Calculations on a regular Ge-Ge bond with added 2 F near the interface of nitrided GeO2 on Ge(001) (1.1 Å into the Ge from interface 2) with HISS (remark: one site in one model; includes a wider rearrangement of the stack; not checked against measurements) yield a binding energy of 2 F relative to free atoms (positive = bound), in charge state +2 before and after of 7.53 eV.

Calculations on O vacancy decorated with 2 F atoms near the amorphous HfO2/amorphous SiO2 interface (in the amorphous HfO2, 2.0 Å away from interface 1) with HISS (remark: one site in one model; not checked against measurements) yield a binding energy of 2 F relative to free atoms (positive = bound), in charge state 0 before and after of 12.35 eV and an Eb relative to 2 free F atoms (positive if bound), EF at the CBM of a-HfO2 of 10.53 eV.